(101) surface of α-cristobalite SiO₂ with 4.9 Q³ silanols/nm², band of the Si-O stretch of OH bonded to Si (the higher in wavenumber of 2 such; one mode per cell) at the reacting site before the step Hf-O-H* + SiMe3(NMe2) → Hf-O-SiMe3* + HNMe2 (earlier: HfCl4 binds at O-H and loses Cl as HCl, then H2O replaces the grafted group's Cl with OH, releasing HCl (three times)), slab model with a cell area of 1.6 nm²
functional: PBEsol
remark: not checked against measurements; rough, from few k-points
infrared intensity (per cell, summed over both in-plane directions): 110 km/mol